DFT results

ordered CdSnAs0.5Sb1.5 (C2, #5), uniaxial strain ε = +3% along [100] | DFT-HSE06 | atomic volume: 33.5 A^3/atom
InAl4N5 (R-3m) | DFT-PBEsol | atomic volume: 9.1 A^3/atom